Computed values

crystal	symmetry	theory	result
WAs2	C2/m, monoclinic	DFT (r2SCAN)	shear modulus 95.3 GPa; Young's modulus 238 GPa; Poisson ratio 0.25; density 10.9 g/cm³; hydrostatic bulk modulus 158 GPa; universal anisotropy index 0.43
CsTc(O2)2NCl	P212121, orthorhombic	DFT (r2SCAN)	computed least direct gap 2.85 eV